Simulation summary

At the r²SCAN + one-dimensional multiphonon theory with HSE06 coupling level, the F_O-V_O complex in baddeleyite-type HfO2 (O sites: CN = 4 to Hf, d_avg = 2.20 Å, and CN = 3 to Hf, d_avg = 2.08 Å, M = 1 μB (q = +2), 0 μB (q = +1), metastable at q = +2) (remark: the pair isn't bound at some charges; from an extrapolated curve; other routes probably dominate; such values missed their lab check badly, and real capture can be far faster) shows an electron-capture cross section of the +2 charge state at 300 K, direct multiphonon process of 2.7e-16 cm².

According to HISS + one-dimensional multiphonon theory with HSE06 coupling, P on C's site next to a vacancy of Si in 4H-SiC (space group P63mc) (on the hexagonal site of Si and the quasi-cubic site of C, net spin 0 μB at charge -1 and 1 μB at charge -2, in a metastable form at charge -2) (remark: the same atoms are lower as another defect; a lower electronic state was found; such values missed their lab check badly, and real capture can be far faster) has an electron-capture cross section of the -1 charge state at 300 K, direct multiphonon process of 1.5e-16 cm².

At the r²SCAN + one-dimensional multiphonon theory with HSE06 coupling level, interstitial Ga in wurtzite GaN (space group P63mc) (net spin 0 μB at charge +3 and 1 μB at charge +2) (remark: from an extrapolated curve; near or past the s-wave limit, so it only shows fast capture; such values missed their lab check badly, and real capture can be far faster) shows an electron-capture cross section of the +3 charge state at 300 K, direct multiphonon process of 2.4e-12 cm².